Crystal, Space group, Case, Method, Result
AlP3N3HBr4Cl6, P-1, -, r2SCAN+rVV10, theoretical band-gap energy 3.77 eV
Cu12Mo3O16(SO4)5, Pm, -, r2SCAN meta-GGA, E_hull 10 meV per atom; cohesive energy of the solid 4.51 eV/atom; calculated density 4.43 g/cm^3
tetragonal SnIn₂Zn₂, "P4/mbm, No. 127", 119Sn Mössbauer spectrum, r2SCAN meta-GGA, δ(Sn) relative to CaSnO₃ or SnO₂ 2.60 mm/s; quadrupole splitting (QS) at the Sn site -0.48 mm/s; EFG tensor eigenvalue Vzz for Sn 5.74 ×10²¹ V/m²; tin electric field gradient (EFG) asymmetry parameter 0.00
monoclinic ScAcNa₂Te₄, "P2/m, No. 10", -, r2SCAN+rVV10, VB1–VB2 splitting 0.00 eV